Computed values

Formula	Symmetry	Theory	Lattice thermal conductivity at 300 K by Slack's formula [W/(m K)]
Cd₄CsAs₃	P4/mmm	Slack's formula on r2SCAN's elastic constants	1.74